First-principles data

## dissociation of adsorbed IrF₆ into adsorbed IrF₅ and F on Ir(111)
rev-vdW-DF2 results
Ir-F distance in the transition state (breaking bond): 2.58 Å
magnitude of the transition state's imaginary frequency (rigid slab): 115 cm-1
net Bader charge on the adsorbate in the transition state: -1.37 e
zero-point correction to the forward barrier: -0.01 eV